First-principles data

Calculations on Pt substituting for Ag in chalcopyrite AgGaS2 (I-42d) (25% Pt) with mBJ yield a net magnetic moment of the simulation cell (spin only) of 1 μ_B and a max. atomic spin moment m_s of 0.582 μ_B. With r2SCAN+rVV10, we obtain for Sc₅Si₃ (I4/mcm) an electronic density of states near the Fermi level (within about 0.4 eV) of 0.897 states/eV per atom. With DFT-r2SCAN, we obtain for SrAgAl₆ (P4/mmm) an electronic density of states near the Fermi level (within about 0.4 eV) of 0.258 states/eV per atom. With MACE-MPA-0 (machine-learned potential), we obtain for the (010) surface of HfTi2Se (Cmcm) (14.6 Å film) a surface formation energy of 1.55 J/m^2. With DFT-PBEsol, we obtain for the (112̄0) surface plane of Li₂Ba₂SbBi (P6̄m2) (12.3 Å thick film) a surface formation energy of 0.69 J/m^2. Calculations on FeCoNi3Pt3 (C2/m) with r2SCAN+rVV10 yield a V/N of 12.7 Å3/atom. With r2SCAN+D3(BJ), we obtain for InSbTe₃ (Cm) an a-axis lattice constant of 7.381 angstrom, a b of 4.267 angstrom, a cell length c of 10.24 angstrom, a crystallographic density D_x of 6.375 g/cc, a nearest-neighbor distance averaged over all atoms of 2.968 angstrom and an average distance from Te to its 3 nearest neighbors of 2.995 angstrom. With rSCAN, we obtain for the (010) surface of Cs2TlSb (P21/m) (4.7 Å film) (remark: doubtful: it includes the strain energy of another functional's geometry) a surface formation energy of 0.16 J/m^2. With DFT-PBEsol, we obtain for the neutral antimony vacancy (site 7 of 7) in InGa₅AlSb₇ (Cm) (periodic cell with 42 atoms) a mean radial shift ⟨Δr⟩ of the defect's first neighbours (negative if inward) of -0.495 angstrom and a greatest distance moved by any host atom of 0.805 angstrom. With DFT-r2SCAN, we obtain for the neutral chromium vacancy in MnCr₂TeO₈ (Cmmm) (24-atom host supercell, chemical potentials taken from the elemental phases) (remark: not the ground state; doubtful) an E_f of 7.76 eV. Calculations on antimony substituting for selenium in Y₂CSe (P6₃/mmc) (1 out of 8) with vdW-DF3-opt1 yield a calculated energy separation between the highest filled and lowest empty states of 0.000 eV. Calculations on tetragonal Heusler Rh₂CoSb with PBEsol+DMFT yield a largest lasting magnetic moment of any d shell in the paramagnetic regime of 1.682 μ_B and a maximum equal-time d-shell moment of 1.891 μ_B. With GFN1-xTB (tight binding), we obtain for Ga₈NAs₇ (R3) a V/N of 20.6 Å3/atom. Calculations on the (010) surface plane of Y₄N₂STe₂ (C2/m) (7.9 Å thick film) with r2SCAN+D3(BJ) yield an EA of 2.78 eV. With GFN1-xTB (tight binding), we obtain for Ti₈C₃P₂N₃ (P3̄m1) a B_0 of 202 GPa. Calculations on Hf₃Ir₂RhAl₃ (P6̄2m) with DFT-PBEsol yield a formation energy from the elements of -0.90 eV/atom. Calculations on the (100) surface of Fe4Pt4Ni (I4/mmm) (8.1 Å film) with DFT-PBEsol yield an electronic density of states near the Fermi level (within about 0.2 eV) of 1.044 states/eV per atom, a spin polarization near E_F of -58.42 % and a max. atomic spin moment m_s of 2.981 μ_B. Calculations on bismuth substituting for selenium (next to 2 Pt and 1 Sn) in SnPtSe₄ (C2/m) (1 out of 24) with r2SCAN+D3(BJ)-ATM yield a calculated largest energy gap near the Fermi level of 0.520 eV and a calculated energy separation between the highest filled and lowest empty states of 0.000 eV. Calculations on the (110) surface plane of CsCl-type TmCd (Pm3̄m) (5.2 Å thick film) with DFT (LDA) yield an electronic density of states near the Fermi level (within about 0.2 eV) of 3.086 states/eV per atom, a spin polarization near E_F of -71.63 % and a max. atomic spin moment m_s of 1.305 μ_B. With HSE12s, we obtain for FeCoPt₄Ni₂ (I4/mmm) a calculated energy band gap of 0.00 eV. Calculations on a (001) film of Ba₃Pd₃Cu (ca. 15 Å thick, in the ordered crystal's own setting, outermost Pd sites occupied by Pt) with mBEEF yield a WF of 2.42 eV. With rev-vdW-DF2, we obtain for Ga₂BN₃ (Amm2) a V/N of 11.9 Å3/atom. Calculations on a (10-10) film of triberyllium dinitride (Be₃N₂) (thickness ~7 Å, Mg replacing the outermost Be atoms) with HISS yield an EA of 1.79 eV. With MS0, we obtain for phosphorus substituting for sulfur (next to 1 Ag, 1 Ge and 2 Rh) in AgRhGeS₄ (Imma) (1 out of 16) (remark: doubtful: the moment doesn't fit the electron count, so bands are partly filled on this k-mesh) a net magnetic moment of the simulation cell (spin only) of 0.564 μ_B and a max. atomic spin moment m_s of 0.085 μ_B. Calculations on rhenium substituting for ruthenium in hexagonal perovskite Ba₃LaRu₂O₉ (1 out of 4) with r2SCAN+D3(BJ) yield a net magnetic moment of the simulation cell (spin only) of 4.942 μ_B and a max. atomic spin moment m_s of 1.022 μ_B. With DFT-r2SCAN, we obtain for the (100) surface plane of dimagnesium tricarbide (Mg₂C₃) (C2/m) (18.6 Å thick film) an EA of 2.98 eV. With PET-OMAD-S (machine-learned potential), we obtain for tungsten substituting for zirconium in zirconium disilicide (ZrSi₂) (C2/c) (1 out of 10) a substitution energy E_sub of 2.25 eV. With DFT-HSE06, we obtain for the (0001) surface of Po (R-3m) (12.6 Å film) (remark: doubtful: it includes the strain energy of another functional's geometry) a surface formation energy of 0.52 J/m^2. With DFT-PBEsol, we obtain for molybdenum substituting for tantalum in TiTaCo₂Al₄ (Pmm2) (1 out of 4) an electronic density of states near the Fermi level (within about 0.4 eV) of 0.533 states/eV per atom. With vdW-DF3-opt2, we obtain for rhenium substituting for gallium (site 2 of 2) in α′-digallium trisulfide (Cc) (1 out of 12) a substitution energy E_sub of 3.26 eV. With r2SCAN+rVV10, we obtain for boron substituting for germanium in scheelite zirconium orthogermanate (1 out of 8) a substitution energy E_sub of 1.93 eV. Calculations on Al2Se3 (P3m1) with r2SCAN+rVV10 yield a formation energy from the elements of -0.98 eV/atom. As measured, Al2Se3 (phase not stated) has a formation enthalpy of -540 kJ/mol (298 K).